When Ta2IrPtCu2Al2 in P-4m2 (on the lattice of Zr2IrPtCu2Al2) is calculated with TM, the D(E) averaged from about 0.2 eV below to about 0.2 eV above E_F is 0.415 states/eV per atom.
We ran HSE12s on Zr2N in P-3m1 and found that its D(E) averaged from about 0.2 eV below to about 0.2 eV above E_F is 0.664 states/eV per atom and its average Fermi velocity is 3.263 10⁵ m/s.
We ran mTASK on Hg2MgSSe2 in Immm (lattice fixed to that of MgCd2SSe2) and found that its D(E) averaged from about 0.2 eV below to about 0.2 eV above E_F is 0.226 states/eV per atom.
We ran LDA (VWN) on PdLaSi in P-6m2 (-1.2% strain applied along the [1-100] axis) and found that its D(E) averaged from about 0.2 eV below to about 0.2 eV above E_F is 0.766 states/eV per atom and its average Fermi velocity is 3.756 10⁵ m/s.